Simulation summary

Eliashberg theory (on r2SCAN's linear response, with PBEsol's spin-orbit correction) gives Zr$_2$HfN [Cmc2$_1$] a Sommerfeld coefficient γ in r2SCAN, with any correction for spin-orbit coupling of 7.16 mJ/(mol K²), a superconducting temperature by anisotropic Eliashberg theory in r2SCAN, with any correction for spin-orbit coupling of 0.0 K, an electron-phonon coupling λ of 0.31, a superconducting temperature by isotropic Eliashberg theory of 0.0 K, a product of λ and the phonons' mean square energy in r2SCAN, with any correction for spin-orbit coupling of 228 meV² and a logarithmic mean energy of the phonons that couple in r2SCAN, with any correction for spin-orbit coupling of 22.0 meV.